Simulation summary

- B2 CoFe (space group Pm-3m, No. 221), (110) surface, 10.0 Å slab: EAM (force field) specific surface energy 1.76 J m⁻²
- C15 TiCo2 (space group Fd-3m), neutral Co vacancy, 24-atom cell, Ti-rich: r²SCAN (remark: doubtful: the cells may be in different spin or electronic states, so their differences needn't come from the stated change) energy of formation -0.39 eV
- NbRh (space group P4/mmm), (110) surface, 10.0 Å film: optB88-vdW E_vac − EF 4.55 eV
- Ni2GeO4 (space group I4_1/amd, No. 141): r²SCAN maximum atom-resolved spin moment 1.658 μB; vs experiment: Ni2GeO4 (cubic, Fd-3m): ordered moment 2.2 μB (for Ni, 4.2 K)
- ordered InTe0.5Se0.5 (space group R3m, No. 160), two-dimensional crystal, number of layers: 1: r2SCAN+D3(BJ) (remark: doubtful) E_vac − E_CBM 3.99 eV
- 4H-SiC, neutral V_{C} defect (site 2 of 2), 32 atoms per supercell: GGA-PBE mean outward NN displacement Δr around the defect 0.003 angstrom, displacement d_max of the most displaced host atom 0.088 angstrom
- LuNbO4 (space group P2_1, No. 4): GGA-PBE (remark: doubtful) reciprocal of the direction-averaged inverse hole effective mass 2.239 m_0
- MoVS2Te2 (space group P3m1, No. 156), neutral H_{i} defect, 24 atoms per supercell: PBE+D3(BJ) near-Fermi-level density of states (DOS, window half-width ≈ 0.4 eV) 0.285 states/eV per atom, spin polarization near EF -13.55 %, net spin magnetic moment per cell 1.992 μB, maximum atom-resolved spin moment 0.553 μB
- HfTi5N6 (space group P2/m, No. 10): GGA-PBEsol E_form -1.94 eV atom⁻¹
- GaBP2 (space group R3m, No. 160): DFT-LDA a-axis length 3.488 angstrom, unit-cell edge length c 17.47 angstrom
- ordered Si0.5Ge0.5 (space group I2_12_12_1, No. 24), Bi_{Si} defect (site 2 of 2), 1 of 16 replaced: WC theoretical energy gap between occupied and unoccupied states 0.000 eV
- K2PtCl4 (space group P4/mmm, No. 123), neutral V_{Cl} defect, 28 atoms per supercell: DFT-LDA (remark: doubtful) theoretical max. energy gap near EF 0.685 eV